DFT results

Q: What does MACE-MPA-0 (machine-learned potential) give for TiTaMg2 [P4/mmm]?
A: The elastic stiffness coefficient c11 is 160.2 GPa, the elastic stiffness coefficient c12 is 39.28 GPa, the elastic stiffness coefficient c13 is 54.33 GPa, the elastic stiffness coefficient c33 is 116.8 GPa and the elastic stiffness coefficient c44 is 60.34 GPa.

Q: What does EAM (force field) give for TiNiCuAl intermetallic [F-43m, No. 216]?
A: The elastic stiffness coefficient c11 is 91.85 GPa, the elastic stiffness coefficient c12 is 95.47 GPa and the elastic stiffness coefficient c44 is 64.12 GPa.

Task: estimate the rVV10 result for AuYTe2 (gold yttrium telluride) [R3m, No. 160] (remark: doubtful: the cell is unstable against strain in DFT).
Answer: elastic stiffness coefficient c11 29.58 GPa, elastic stiffness coefficient c12 36.50 GPa, elastic stiffness coefficient c13 13.10 GPa, elastic stiffness coefficient c33 31.88 GPa and elastic stiffness coefficient c44 -16.82 GPa

Task: estimate the SevenNet-0 (machine-learned potential) result for K2CdPbO4 (potassium cadmium lead oxide) [I-42m, No. 121].
Answer: elastic stiffness coefficient c11 45.57 GPa, elastic stiffness coefficient c12 46.18 GPa, elastic stiffness coefficient c13 39.27 GPa, elastic stiffness coefficient c33 81.90 GPa and elastic stiffness coefficient c44 -2.01 GPa

Q: What does MACE-MPA-0 (machine-learned potential) give for CaCu2SiS4 [I-42m, No. 121]?
A: The elastic stiffness coefficient c11 is 103.7 GPa, the elastic stiffness coefficient c12 is 63.84 GPa, the elastic stiffness coefficient c13 is 52.48 GPa, the elastic stiffness coefficient c33 is 54.19 GPa and the elastic stiffness coefficient c44 is 26.67 GPa.

Task: estimate the PBEsol result for CsNS3 [R3m, No. 160].
Answer: elastic stiffness coefficient c11 24.77 GPa, elastic stiffness coefficient c12 10.94 GPa, elastic stiffness coefficient c13 2.66 GPa, elastic stiffness coefficient c33 14.50 GPa and elastic stiffness coefficient c44 -1.41 GPa

Task: estimate the MACE-MPA-0 (machine-learned potential) result for Mg2Nb2Ti intermetallic [I4/mmm, No. 139].
Answer: elastic stiffness coefficient c11 163.0 GPa, elastic stiffness coefficient c12 51.49 GPa, elastic stiffness coefficient c13 65.94 GPa, elastic stiffness coefficient c33 156.4 GPa and elastic stiffness coefficient c44 46.13 GPa

Task: estimate the SevenNet-0 (machine-learned potential) result for Li2NaNbSe4 (lithium sodium niobium selenide) [I-42m, No. 121] (remark: doubtful: the cell is unstable against strain in DFT).
Answer: elastic stiffness coefficient c11 46.90 GPa, elastic stiffness coefficient c12 13.39 GPa, elastic stiffness coefficient c13 12.61 GPa, elastic stiffness coefficient c33 10.11 GPa and elastic stiffness coefficient c44 6.27 GPa

Task: estimate the PET-OMat-S (machine-learned potential) result for Sc3Zn [I4/mmm] (remark: doubtful: the cell is unstable against strain in DFT).
Answer: elastic stiffness coefficient c11 53.51 GPa, elastic stiffness coefficient c12 74.16 GPa, elastic stiffness coefficient c13 56.33 GPa, elastic stiffness coefficient c33 72.56 GPa and elastic stiffness coefficient c44 40.03 GPa

Task: estimate the SG4 result for Na2InPS4 [I-42m].
Answer: elastic stiffness coefficient c11 50.10 GPa, elastic stiffness coefficient c12 17.84 GPa, elastic stiffness coefficient c13 14.44 GPa, elastic stiffness coefficient c33 32.73 GPa and elastic stiffness coefficient c44 -34.41 GPa

Task: estimate the PBEsol result for CsLi2Sb [Fm-3m] (remark: doubtful: the cell is unstable against strain in DFT).
Answer: elastic stiffness coefficient c11 62.02 GPa, elastic stiffness coefficient c12 4.62 GPa and elastic stiffness coefficient c44 -10.23 GPa

Q: What does PBEsol give for In2OTe2 [I41md, No. 109] (remark: doubtful: the cell is unstable against strain in DFT)?
A: The elastic stiffness coefficient c11 is 58.98 GPa, the elastic stiffness coefficient c12 is 17.51 GPa, the elastic stiffness coefficient c13 is 6.39 GPa, the elastic stiffness coefficient c33 is 27.71 GPa and the elastic stiffness coefficient c44 is 7.05 GPa.

Q: What does PET-OMAD-S (machine-learned potential) give for Rb3BiSe4 [I-43m]?
A: The elastic stiffness coefficient c11 is 31.30 GPa, the elastic stiffness coefficient c12 is 6.59 GPa and the elastic stiffness coefficient c44 is 0.16 GPa.

Task: estimate the PET-OMAD-S (machine-learned potential) result for Na2YGaS4 [I-4] (remark: doubtful: it relaxed to a cell whose proportions differ from the given one's by over 8%).
Answer: elastic stiffness coefficient c11 62.42 GPa, elastic stiffness coefficient c12 25.51 GPa, elastic stiffness coefficient c13 25.15 GPa, elastic stiffness coefficient c33 17.09 GPa and elastic stiffness coefficient c44 8.70 GPa

Task: estimate the PBEsol result for NaLi2BN2 [I4/mmm, No. 139] (remark: doubtful: the cell is unstable against strain in DFT).
Answer: elastic stiffness coefficient c11 118.1 GPa, elastic stiffness coefficient c12 27.41 GPa, elastic stiffness coefficient c13 40.35 GPa, elastic stiffness coefficient c33 146.6 GPa and elastic stiffness coefficient c44 -27.55 GPa

Q: What does PBEsol give for PbHgS2 [P-3m1] (remark: doubtful: the cell is unstable against strain in DFT)?
A: The elastic stiffness coefficient c11 is 89.86 GPa, the elastic stiffness coefficient c12 is 46.94 GPa, the elastic stiffness coefficient c13 is 52.71 GPa, the elastic stiffness coefficient c33 is 133.9 GPa and the elastic stiffness coefficient c44 is -5.31 GPa.

Q: What does SevenNet-l3i5 (machine-learned potential) give for Sr2CaBN3 [P4/mmm, No. 123]?
A: The elastic stiffness coefficient c11 is 114.4 GPa, the elastic stiffness coefficient c12 is 37.22 GPa, the elastic stiffness coefficient c13 is 35.91 GPa, the elastic stiffness coefficient c33 is 64.13 GPa and the elastic stiffness coefficient c44 is -4.71 GPa.

Q: What does EAM (force field) give for Ni2Cu2Al intermetallic [I4/mmm, No. 139]?
A: The elastic stiffness coefficient c11 is 98.90 GPa, the elastic stiffness coefficient c12 is 109.7 GPa, the elastic stiffness coefficient c13 is 95.81 GPa, the elastic stiffness coefficient c33 is 109.8 GPa and the elastic stiffness coefficient c44 is 71.27 GPa.

Task: estimate the SevenNet-l3i5 (machine-learned potential) result for AgCu [I41/amd].
Answer: elastic stiffness coefficient c11 118.2 GPa, elastic stiffness coefficient c12 127.6 GPa, elastic stiffness coefficient c13 104.0 GPa, elastic stiffness coefficient c33 142.2 GPa and elastic stiffness coefficient c44 37.69 GPa

Task: estimate the PET-OMat-S (machine-learned potential) result for HgSnS2 (mercury tin sulfide) [R-3m, No. 166].
Answer: elastic stiffness coefficient c11 74.77 GPa, elastic stiffness coefficient c12 53.80 GPa, elastic stiffness coefficient c13 45.67 GPa, elastic stiffness coefficient c33 79.44 GPa and elastic stiffness coefficient c44 0.92 GPa

Q: What does PET-OMAD-S (machine-learned potential) give for CaPdPtGe2 (calcium palladium platinum germanide) [I-4m2, No. 119]?
A: The elastic stiffness coefficient c11 is 145.2 GPa, the elastic stiffness coefficient c12 is 49.67 GPa, the elastic stiffness coefficient c13 is 85.04 GPa, the elastic stiffness coefficient c33 is 154.6 GPa and the elastic stiffness coefficient c44 is 34.25 GPa.

Task: estimate the PBEsol result for Ba2SrInC (barium strontium indium carbide) [P4/mmm, No. 123] (remark: doubtful: the cell is unstable against strain in DFT).
Answer: elastic stiffness coefficient c11 15.92 GPa, elastic stiffness coefficient c12 48.98 GPa, elastic stiffness coefficient c13 18.38 GPa, elastic stiffness coefficient c33 52.76 GPa and elastic stiffness coefficient c44 16.33 GPa

Q: What does r2SCAN give for GdScCu2O2Te2 [P4mm, No. 99]?
A: The elastic stiffness coefficient c11 is 169.1 GPa, the elastic stiffness coefficient c12 is 45.33 GPa, the elastic stiffness coefficient c13 is 51.95 GPa, the elastic stiffness coefficient c33 is 117.7 GPa, the elastic stiffness coefficient c44 is -1.42 GPa and the maximum atom-resolved spin moment is 6.914 μB.

Task: estimate the PBEsol result for K2LiP (potassium lithium phosphide) [R3m, No. 160].
Answer: elastic stiffness coefficient c11 42.52 GPa, elastic stiffness coefficient c13 6.46 GPa and elastic stiffness coefficient c33 4.49 GPa

Q: What does PBEsol give for SrNb2Au2 intermetallic [I4/mmm, No. 139] (remark: doubtful: the cell is unstable against strain in DFT)?
A: The elastic stiffness coefficient c11 is 93.11 GPa, the elastic stiffness coefficient c12 is 126.0 GPa, the elastic stiffness coefficient c13 is 85.29 GPa, the elastic stiffness coefficient c33 is 163.8 GPa and the elastic stiffness coefficient c44 is 44.57 GPa.

Task: estimate the BEEF-vdW result for GaSb3N3As [P3m1, No. 156] (remark: doubtful: the cell is unstable against strain in DFT).
Answer: elastic stiffness coefficient c11 73.45 GPa, elastic stiffness coefficient c12 43.77 GPa, elastic stiffness coefficient c13 13.07 GPa, elastic stiffness coefficient c33 26.02 GPa and elastic stiffness coefficient c44 -27.16 GPa

Task: estimate the PBEsol result for MgWO4 [I41/a] (remark: doubtful: the cell is unstable against strain in DFT).
Answer: elastic stiffness coefficient c11 152.5 GPa, elastic stiffness coefficient c12 78.38 GPa, elastic stiffness coefficient c13 80.11 GPa, elastic stiffness coefficient c33 136.2 GPa and elastic stiffness coefficient c44 5.99 GPa

Task: estimate the PBEsol result for RuPtGaGe [F-43m] (remark: doubtful: the cell is unstable against strain in DFT).
Answer: elastic stiffness coefficient c11 152.9 GPa, elastic stiffness coefficient c12 231.6 GPa and elastic stiffness coefficient c44 49.89 GPa

Task: estimate the PBEsol result for AgSnSb [F-43m].
Answer: elastic stiffness coefficient c11 96.45 GPa, elastic stiffness coefficient c12 53.31 GPa and elastic stiffness coefficient c44 -0.28 GPa

Q: What does SevenNet-l3i5 (machine-learned potential) give for MgMoTeO6 [P312]?
A: The elastic stiffness coefficient c11 is 152.8 GPa, the elastic stiffness coefficient c12 is 149.6 GPa, the elastic stiffness coefficient c13 is 52.16 GPa, the elastic stiffness coefficient c33 is 110.4 GPa and the elastic stiffness coefficient c44 is 28.92 GPa.

Task: estimate the PBEsol result for ScFe2In intermetallic [Fm-3m, No. 225].
Answer: elastic stiffness coefficient c11 22.13 GPa, elastic stiffness coefficient c12 -4.28 GPa, elastic stiffness coefficient c44 56.67 GPa, VRH Poisson's ratio -0.552, longitudinal acoustic velocity (polycrystalline average) 2.512 km/s and S-wave velocity of the polycrystalline material 2.068 km/s

Q: What does PET-MAD-S 1.6 (machine-learned potential) give for YSc3C2 [R-3m]?
A: The elastic stiffness coefficient c11 is 135.3 GPa, the elastic stiffness coefficient c12 is 47.23 GPa, the elastic stiffness coefficient c13 is 11.96 GPa, the elastic stiffness coefficient c33 is 82.04 GPa, the elastic stiffness coefficient c44 is -11.62 GPa and the maximum phonon frequency at Γ (simulation cell) is 527.9 1/cm.